Calculated properties

crystal  symmetry  functional  mean density of states in a window of roughly ±0.2 eV centred on EF [states/eV per atom]
SrMgZn  P4/nmm  MS1  0.657